Within GW (G₀W₀@PBE), KLi2BN2 (space group I4/mmm, #139) is found to have a calculated minimum direct band gap of 5.849 eV.
Within PBE0, TiSi2C3 (space group P3m1, #156) ((0001) in-plane biaxial strain of -1.5%) is found to have a calculated minimum direct band gap of 2.665 eV.
Sr2Bi2Se5 (space group P-3m1) was studied in DFT-HSE06, where its calculated minimum direct band gap equals 1.195 eV.
A 2D form of Bi2Se2Te (in-plane strain: +0.75%, biaxial) was studied in DFT-PBE, where its calculated minimum direct band gap equals 1.181 eV.
YAl3N4 (space group Pm, #6) was studied in HSE06@PBE, where its calculated minimum direct band gap equals 4.265 eV.
ScTaO4 (space group Pnc2) was studied in DFT-HSE06, where its calculated minimum direct band gap equals 5.188 eV.
Within GW (G₀W₀@PBE), OsAl2 (space group I4/mmm, #139) ((001) in-plane biaxial strain of -0.8%) is found to have a calculated minimum direct band gap of 1.822 eV.
cubic perovskite NaTaO3 (biaxially strained by +3% in the (001) plane, cell otherwise fixed) was studied in HSE06@PBE, where its calculated minimum direct band gap equals 4.727 eV. Measurements on unstrained NaTaO3 (perovskite, Pnma) find a band gap of 4.0 eV (approximate).